Calculations on CaTi₄(AsO₄)₆ in R3̄, #148 with DFT-r2SCAN yield an As quadrupolar coupling constant C_Q (absolute value) of 19.6 MHz and a highest As NQR frequency of 11.3 MHz.
Calculations on Ca2ScZrBi4 in P2/m with r2SCAN+rVV10 yield a Zr quadrupolar coupling constant C_Q (absolute value) of 6.38 MHz and a highest Zr NQR frequency of 1.70 MHz.
With DFT-r2SCAN, we obtain for Cr₂MnRu in P4mm, #99 a Ru quadrupolar coupling constant C_Q (absolute value) of 41.9 MHz and a highest Ru NQR frequency of 12.6 MHz.
With DFT-r2SCAN, we obtain for SrNi₂Cu in R3̄m, #166 a Ni quadrupolar coupling constant C_Q (absolute value) of 4.91 MHz, a highest Ni NQR frequency of 2.46 MHz, a V_zz(Cu) of 3.62 ×10²¹ V/m², an asymmetry parameter of the electric field gradient at Cu of 0.00, a Cu quadrupolar coupling constant C_Q (absolute value) of 19.3 MHz and a highest Cu NQR frequency of 9.63 MHz.
With r2SCAN+rVV10, we obtain for RbAm₂SbS₈ in Cm, #8 a Sb quadrupolar coupling constant C_Q (absolute value) of 235 MHz and a highest Sb NQR frequency of 65.4 MHz.
With DFT-r2SCAN, we obtain for LaNiRhGaP in P4/nmm a Ga quadrupolar coupling constant C_Q (absolute value) of 8.78 MHz, a highest Ga NQR frequency of 4.39 MHz, a V_zz(P) of 1.28 ×10²¹ V/m² and an asymmetry parameter of the electric field gradient at P of 0.00.
With r2SCAN+rVV10, we obtain for Cs₂H₂Po in C2/c, #15 a H quadrupolar coupling constant C_Q (absolute value) of 0.214 MHz, a highest H NQR frequency of 0.161 MHz, a V_zz(Po) of -1.59 ×10²¹ V/m² and an asymmetry parameter of the electric field gradient at Po of 0.22.
With DFT-r2SCAN, we obtain for La₂ZrFe₉ in R3̄m, #166 a Zr quadrupolar coupling constant C_Q (absolute value) of 34.7 MHz and a highest Zr NQR frequency of 10.4 MHz.
With DFT-r2SCAN, we obtain for KV₂AsO₈ in C2/m, #12 a V quadrupolar coupling constant C_Q (absolute value) of 2.72 MHz, a highest V NQR frequency of 0.554 MHz, a V_zz(As) of -1.78 ×10²¹ V/m², an asymmetry parameter of the electric field gradient at As of 0.94, an As quadrupolar coupling constant C_Q (absolute value) of 13.4 MHz and a highest As NQR frequency of 7.62 MHz.
With DFT-r2SCAN, we obtain for Hf₂TiAg in P4/mmm, #123 a Ti quadrupolar coupling constant C_Q (absolute value) of 1.94 MHz, a highest Ti NQR frequency of 0.415 MHz, a V_zz(Ag) of -4.68 ×10²¹ V/m² and an asymmetry parameter of the electric field gradient at Ag of 0.00.
With DFT-r2SCAN, we obtain for aluminum arsenate in Cmcm, #63 an As quadrupolar coupling constant C_Q (absolute value) of 36.6 MHz and a highest As NQR frequency of 20.8 MHz.
Calculations on SrPdCuZn in R3m with DFT-r2SCAN yield a Pd quadrupolar coupling constant C_Q (absolute value) of 129 MHz, a highest Pd NQR frequency of 38.7 MHz, a V_zz(Cu) of 5.56 ×10²¹ V/m², an asymmetry parameter of the electric field gradient at Cu of 0.00, a Cu quadrupolar coupling constant C_Q (absolute value) of 29.6 MHz and a highest Cu NQR frequency of 14.8 MHz.
With DFT-r2SCAN, we obtain for Zr2MoAl in P4/mmm a Mo quadrupolar coupling constant C_Q (absolute value) of 2.67 MHz, a highest Mo NQR frequency of 0.800 MHz, a V_zz(Al) of -1.15 ×10²¹ V/m², an asymmetry parameter of the electric field gradient at Al of 0.00, an Al quadrupolar coupling constant C_Q (absolute value) of 4.09 MHz and a highest Al NQR frequency of 1.23 MHz.
Calculations on BiU2N2 in I4/mmm with DFT-r2SCAN yield a N quadrupolar coupling constant C_Q (absolute value) of 0.169 MHz and a highest N NQR frequency of 0.166 MHz.
Calculations on K₂MgCdSb₂ in P4̄m2, #115 with r2SCAN+rVV10 yield a Sb quadrupolar coupling constant C_Q (absolute value) of 135 MHz and a highest Sb NQR frequency of 37.8 MHz.
Calculations on La2Ir2In in C2/c with DFT-r2SCAN yield an In quadrupolar coupling constant C_Q (absolute value) of 135 MHz and a highest In NQR frequency of 22.0 MHz.
Calculations on ZnVP₂O₇ in P2₁/c, #14 with r2SCAN+U yield a V quadrupolar coupling constant C_Q (absolute value) of 2.07 MHz and a highest V NQR frequency of 0.424 MHz.
With DFT-r2SCAN, we obtain for Sr₂Pt₄Al₃Ge in P4̄m2, #115 a Ge quadrupolar coupling constant C_Q (absolute value) of 11.7 MHz and a highest Ge NQR frequency of 1.95 MHz.
Calculations on KHg₂O₂I in P6₂22, #180 with r2SCAN+rVV10 yield an O quadrupolar coupling constant C_Q (absolute value) of 8.04 MHz, a highest O NQR frequency of 2.15 MHz, a V_zz(I) of 4.97 ×10²¹ V/m², an asymmetry parameter of the electric field gradient at I of 0.17, an I quadrupolar coupling constant C_Q (absolute value) of 82.7 MHz and a highest I NQR frequency of 24.7 MHz.
With r2SCAN+rVV10, we obtain for Cs₃La₂BiTe₆ in C2/m, #12 a Bi quadrupolar coupling constant C_Q (absolute value) of 82.5 MHz and a highest Bi NQR frequency of 13.7 MHz.
With r2SCAN+rVV10, we obtain for Na₂SbAsTe₄ in P2/m, #10 an As quadrupolar coupling constant C_Q (absolute value) of 8.68 MHz and a highest As NQR frequency of 4.40 MHz.
Calculations on PdCuAg₂ in P4/mmm, #123 with DFT-r2SCAN yield a Cu quadrupolar coupling constant C_Q (absolute value) of 9.62 MHz, a highest Cu NQR frequency of 4.81 MHz, a V_zz(Ag) of 3.98 ×10²¹ V/m² and an asymmetry parameter of the electric field gradient at Ag of 0.10.
With r2SCAN+rVV10, we obtain for Cs₅Rb₂OCl in Cmc2₁, #36 a Cl quadrupolar coupling constant C_Q (absolute value) of 0.856 MHz and a highest Cl NQR frequency of 0.436 MHz.
Calculations on Mg2TiPt9 in P4/mmm with DFT-r2SCAN yield a Ti quadrupolar coupling constant C_Q (absolute value) of 2.06 MHz and a highest Ti NQR frequency of 0.442 MHz.